Calculated properties

Within revPBE, the B2 RuHf (110) surface (Pm-3m) (6.8 Å film) (remark: doubtful: it includes the strain energy of another functional's geometry) is found to have a surface energy σ of 2.16 J/m^2. Within PBE, the (100) surface of IrTe2 (C2/m) (10.1 Å film) is found to have a surface energy σ of 0.54 J/m^2. Within PBEsol, the (010) surface of TiIrSi2 (P21/m) (6.0 Å film) is found to have a surface energy σ of 1.66 J/m^2. Within PBE, the VNbN$_2$ (11-20) surface (P-6m2) (4.3 Å film) is found to have a surface energy σ of 2.80 J/m^2. Within PBE, the NiLiO$_2$ (100) surface (C2/m) (9.6 Å film) is found to have a surface energy σ of 1.02 J/m^2. Within PBE, the PdPtSi$_2$ (100) surface (Pmn2$_1$) (3.5 Å film) (remark: doubtful: it includes the strain energy of another functional's geometry) is found to have a surface energy σ of 1.16 J/m^2. Within SevenNet-l3i5 (machine-learned potential), the omega-phase Ti (10-10) surface (6.6 Å film) is found to have a surface energy σ of 1.73 J/m^2. In the lab, Ti (phase not stated) shows a mean surface energy of 1.7 J/m² (high temperature, printed temperature unit doubtful). the hcp Cu (10-10) surface (P6$_3$/mmc) (13.1 Å film) was studied in PBE (remark: doubtful: it includes the strain energy of another functional's geometry), where its surface energy σ equals 1.77 J/m^2. As measured, Cu (Fm-3m) has a mean surface energy of 1.7 J/m² (approximate, solid-vapour). the SnNa$_4$S$_4$ (001) surface (P-42$_1$c) (10.4 Å film) was studied in PBE (remark: doubtful: it includes the strain energy of another functional's geometry), where its surface energy σ equals 0.40 J/m^2. Within PBE, the FeB-type TiSi (010) surface (Pnma) (7.3 Å film) (remark: doubtful: it includes the strain energy of another functional's geometry) is found to have a surface energy σ of 1.93 J/m^2. Within PBE, the K$_3$P (0001) surface (P6$_3$/mmc) (20.3 Å film) is found to have a surface energy σ of 0.21 J/m^2. Within PBEsol, the ordered Zr$_{0.5}$Ti$_{0.5}$N (110) surface (P4/mmm) (8.8 Å film) is found to have a surface energy σ of 1.49 J/m^2. Within PBE+D3, the (110) surface of rock-salt BaSe (Fm-3m) (14.1 Å film) (remark: doubtful: it includes the strain energy of another functional's geometry) is found to have a surface energy σ of 0.71 J/m^2. Within SevenNet-0+D3(BJ) (machine-learned potential), the AlGaO$_3$ (010) surface (Cc) (11.2 Å film) is found to have a surface energy σ of 1.15 J/m^2. Within MACE-MPA-0 (machine-learned potential), the PtLi$_2$Sb (110) surface (F-43m) (18.0 Å film) is found to have a surface energy σ of 0.62 J/m^2. Within EAM (force field), the (11-20) surface of CoCu (P-6m2) (4.9 Å film) is found to have a surface energy σ of 1.97 J/m^2. Within r2SCAN, the PbTe (010) surface (P6$_3$/mmc) (3.9 Å film) is found to have a surface energy σ of 0.44 J/m^2. Within PBEsol+D3(BJ), the CuPt-ordered In$_{0.5}$Ga$_{0.5}$P (11-20) surface (R3m) (8.0 Å film) (remark: doubtful: it includes the strain energy of another functional's geometry) is found to have a surface energy σ of 0.97 J/m^2. the Nb$_2$CTe (100) surface (Imm2) (4.8 Å film) was studied in PBE, where its surface energy σ equals 0.99 J/m^2. Within BLYP, the Al$_5$Ga (100) surface (C2/m) (12.1 Å film) (remark: doubtful: it includes the strain energy of another functional's geometry) is found to have a surface energy σ of 0.31 J/m^2. the Ti$_2$CN (110) surface (P4/mmm) (4.2 Å film) was studied in PBEsol, where its surface energy σ equals 1.82 J/m^2. Within PBE, the (010) surface of Fe3Pd (Cmmm) (4.2 Å film) is found to have a surface energy σ of 1.78 J/m^2. the ZrO$_2$ (100) surface (Pca2$_1$) (8.0 Å film) was studied in SevenNet-l3i5+D3(BJ) (machine-learned potential), where its surface energy σ equals 1.45 J/m^2. As measured, ZrO2 (amorphous) has a mean surface energy of 0.5 J/m² (surface in air, drop solution calorimetry). The (010) surface of KScBr4 (Cmmm) (10.6 Å film) was studied in PBEsol, where its surface energy σ equals 0.06 J/m^2.